Calculations on the germanium–krypton neutral-atom pair in isolation (spin-polarized (unrestricted), lowest state found) with scalar-relativistic r²SCAN yield a ⟨S^2⟩ at 1.2 Å separation of 2.01, a ⟨S^2⟩ at 1.3 Å separation of 2.01, a ⟨S^2⟩ at 1.4 Å separation of 2.01, a ⟨S^2⟩ at 1.5 Å separation of 2.01, a ⟨S^2⟩ at 1.6 Å separation of 2.01 and a ⟨S^2⟩ at 1.8 Å separation of 2.01. With scalar-relativistic r²SCAN, we obtain for the boron–rhenium neutral-atom pair in isolation (spin-polarized (unrestricted), lowest state found) a ⟨S^2⟩ at 0.2 Å separation of 0.00, a ⟨S^2⟩ at 0.25 Å separation of 0.00, a ⟨S^2⟩ at 0.3 Å separation of 0.00, a ⟨S^2⟩ at 0.35 Å separation of 0.00, a ⟨S^2⟩ at 0.4 Å separation of 0.00 and a ⟨S^2⟩ at 0.45 Å separation of 0.00.